Crystal, Symmetry, System, Method, Result
WZr3Ge3Si5, P2, -, r²SCAN, volume 16.2 Å^3/atom
TaTiGe2, Cmmm, under 5 GPa pressure, LDA, calculated bandgap energy 0.00 eV